Simulation summary

We ran r²SCAN+rVV10 on silicon (100) surface, initially bare with p(2×2) buckled dimers, with 8.5 × 10¹⁴ H atoms/cm² adsorbed (cell area 1.18 nm²) (remark: a rebuilt layer, which a real surface needn't reach; this method missed its lab check on level shifts) and found that its ΔE_vac vs. the unmodified surface (referenced to the potential deep in the slab) is -0.41 eV. We ran r²SCAN+rVV10 on a reorganized form of the bare monoclinic HfO2 (001) facet after HF adsorption to a coverage of 5.7 nm⁻² (cell area 1.05 nm²) (remark: a rebuilt layer, which a real surface needn't reach) and found that its ΔE_vac vs. the unmodified surface (referenced to the potential deep in the slab) is -0.36 eV. We ran rev-vdW-DF2//r²SCAN+rVV10 on the (0001) face of β-Si3N4 (6.0 NH2 + 6.0 NH per nm²) after adsorption of 1.3 HF per nm² (cell area 1.50 nm²) and found that its ΔE_vac vs. the unmodified surface (referenced to the potential deep in the slab) is 0.44 eV. We ran RPBE//r²SCAN+rVV10 on initially bare anatase TiO2(101), after adsorbing 5.2 HF per nm² (1.16 nm² cell) and found that its ΔE_vac vs. the unmodified surface (referenced to the potential deep in the slab) is 0.21 eV.